Computed values

According to r²SCAN, a neutral nickel monovacancy in TaNiGa (space group Cmcm) has a change of the net moment by a vacancy of -0.48 μB.